{"compound": "tetragonal Zn3ZrHf2", "space_group": "P4/mmm", "method": "r²SCAN", "L* (CIELAB colour)": 80, "a*": -2, "CIELAB b*": 2, "CIELAB chroma": 2}
{"compound": "tetragonal Al4PdY5", "space_group": "P4/mmm", "method": "r²SCAN", "L* (CIELAB colour)": 81, "a*": 0.00, "CIELAB b*": 2, "CIELAB chroma": 2}
{"compound": "MgTiAuZn", "space_group": "F-43m", "method": "r²SCAN", "L* (CIELAB colour)": 73, "a*": 5, "CIELAB b*": 3, "CIELAB chroma": 6}
{"compound": "tetragonal ordered Zr0.5Ti0.5In", "space_group": "P4/mmm", "method": "r²SCAN", "L* (CIELAB colour)": 74, "a*": 1, "CIELAB b*": 0.00, "CIELAB chroma": 1}
{"compound": "hexagonal Al13Pt9Sr4", "space_group": "P-6m2", "method": "r²SCAN", "L* (CIELAB colour)": 84, "a*": -1, "CIELAB b*": 6, "CIELAB chroma": 6}
{"compound": "orthorhombic Ni2Y4C5", "space_group": "Pmm2", "method": "r²SCAN", "L* (CIELAB colour)": 71, "a*": -2, "CIELAB b*": 7, "CIELAB chroma": 7}
{"compound": "Fe2MnAl", "space_group": "F-43m", "method": "r²SCAN", "L* (CIELAB colour)": 76, "a*": 0.00, "CIELAB b*": 5, "CIELAB chroma": 5}
{"compound": "hexagonal AlAuSr", "space_group": "P63/mmc", "method": "r²SCAN", "L* (CIELAB colour)": 82, "a*": 2, "CIELAB b*": 0.00, "CIELAB chroma": 2}